{"compound": "O7 W2 Y2", "space_group": "C2/m", "method": "derived from Berry phases for the Born charges (r2SCAN+U)", "maximum principal-axis Born charge Z* for W [e]": 7.54}
{"compound": "triclinic copper tungstate", "method": "derived from Berry phases for the Born charges (r2SCAN+U)", "maximum principal-axis Born charge Z* for W [e]": 7.92}
{"compound": "nickel tungstate", "space_group": "P2/c", "method": "derived from Berry phases for the Born charges (r2SCAN+U)", "maximum principal-axis Born charge Z* for W [e]": 7.93}